Computed values

ScInSiGeO7 (P1) was studied in DFT-LDA (remark: doubtful: the cell and its end members may not have kept one structure), where its energy of mixing from ScInSi2O7 and ScInGe2O7 in the C2 structure equals 3.642 meV/atom.